DFT results

1. the reaction Ru(C6H6)(chd)(g) + 31/2 O2(g) → Ru(s) + 12 CO2(g) + 7 H2O(g), chd: 1,3-cyclohexadiene: rev-vdW-DF2 (remark: this method missed its lab check, putting depositions too far uphill) electronic reaction energy -65.15 eV, reaction free energy with each gas at 1 bar (200 °C) -66.23 eV, reaction free energy with each gas at 1 bar (300 °C) -66.54 eV, reaction free energy with each gas at 1 bar (400 °C) -66.86 eV
2. B migration toward the Ni/Si-terminated (111) face of NiSi from just beneath it, axes b < a < c, 1.3 B atoms/nm², from its most stable site up to 2.15 Å deep to that on the surface: BEEF-vdW + harmonic transition-state theory on rescaled rev-vdW-DF2 geometries and vibrations (remark: not checked against measurements; almost no barrier, so only a formal rate) log10 of the rate constant in s⁻¹ (200 °C) 12.5, log10 of the rate constant in s⁻¹ (300 °C) 12.6, log10 of the rate constant in s⁻¹ (400 °C) 12.6